Calculated properties

| formula | symmetry | case | method | remark | result |
|---|---|---|---|---|---|
| ZnF2 (bulk) | P42/mnm | etch reaction ZnF2(s) + 2 THF(g) → ZnF2(THF)2(g) | HSE06-D3(BJ)//r²SCAN+rVV10 | only r2SCAN+rVV10 has a lab check's verdict | overall reaction energy per removed atom 1.07 eV |
| bare Cu(110) slab | - | C atom (in C2H6Al; bonded to 3 H and Al) of the adsorbed product of the step AlMe3 → AlMe2* + Me*, surface concentration Γ = 0.93 nm⁻² | r²SCAN on r²SCAN+rVV10 geometries | the product may have lower forms | ground-state QTAIM charge of C -0.67 e; Bader charge on C in the core-hole state, including the charge of the hole -1.37 e; Bader electron gain ΔN of the adsorbate in response to core ionization (overestimates the transferred charge) 0.61 |
| transition state in the aqueous cleavage of the Si-O bond of Si(GeH3)3-OH (a cluster model of SiGe) by H3PO4 | - | 3 further explicit waters, etchant at 1 mol/L, direct path with no adduct; at this point: Si-O forms, Si-O breaks and H transfer | B3LYP-D4/C-PCM | - | d(Si–O) for the bond to the leaving group 1.829 Å; magnitude of the imaginary vibrational frequency 386 cm-1; interatomic distance r(Si-O) for the developing bond 2.223 Å; angle between the incoming and leaving groups at the reaction center 178 ° |
| α-Al2O3 | - | Zn substituting for Al complexed with C substituting for Al, charge +2, spin 1, about C1 symmetry, nucleus: Zn with 5 O at 1.92 to 2.12 Å, part of the defect, 1.96 Å from the atom with the most spin | PBEsol on HSE06 geometries | the sign means little, as η is near 1 | quadrupole coupling constant of ⁶⁷Zn -16.8 MHz |